r2SCAN+rVV10 predicts that sodium hexabromorhenate in R-3 has a calculated band gap of 1.78 eV.

HSE06+D3 gives AlIn7Sb24S48 in Cm a calculated band gap of 1.99 eV.